First-principles data

Q: What does r2SCAN+rVV10 give for the reaction BuSH → SBu* + H* (by S-H scission, on the surface's metal atoms; BuSH = butanethiol) on molybdenum (110) surface with an ordered (2×1) oxygen adlayer in three-fold hollows at half-monolayer coverage (1.12 nm² of surface per supercell)?
A: The dTS(S–H) of the bond cleaved in the reaction is 1.52 Å, the lower bound on the imaginary frequency of the transition state is 710 1/cm and the ZPE(TS) − ZPE(separated reactants) is -0.08 eV.

Q: What does r2SCAN+rVV10 give for the reaction BuSH → SBu* + H* (by S-H scission; BuSH = butanethiol) on clean Ir(111) surface (1.02 nm² of surface per supercell)?
A: The dTS(S–H) of the bond cleaved in the reaction is 1.67 Å, the lower bound on the imaginary frequency of the transition state is 673 1/cm and the ZPE(TS) − ZPE(separated reactants) is -0.15 eV.

Q: What does r2SCAN+rVV10 give for the reaction PhSH → SPh* + H* (by S-H scission; PhSH = benzenethiol) on clean Cu(111) surface (0.88 nm² of surface per supercell)?
A: The dTS(S–H) of the bond cleaved in the reaction is 1.70 Å, the lower bound on the imaginary frequency of the transition state is 748 1/cm and the ZPE(TS) − ZPE(separated reactants) is -0.16 eV.

Q: What does r2SCAN+rVV10 give for the reaction OctSH → C8H17S* + H* (by S-H scission, on the surface's metal atoms; OctSH = 1-octanethiol) on clean TiN(100) (1.78 nm² of surface per supercell) (remark: a structure isn't fully relaxed; crowded by its periodic images)?
A: The dTS(S–H) of the bond cleaved in the reaction is 1.76 Å, the lower bound on the imaginary frequency of the transition state is 1002 1/cm and the ZPE(TS) − ZPE(separated reactants) is -0.14 eV.